When the (110) facet of Cs₂NaTiBr₆ (Fm-3m) (15.4 Å film) is calculated with r2SCAN, the electron affinity (EA) is 4.47 eV.